{"compound": "3.12 cat.% Sn-doped tetragonal HfO2 (P42/nmc) with 3.12% uncompensated O vacancies per O site", "system": "zero pressure, one Hf31SnO62 SQS", "method": "r2SCAN", "remark": "not checked against measurements; the tetragonal cell is distorted, and is tetragonal only on average; the cell is held, and may deform if free", "orientationally averaged ε∞": 4.96}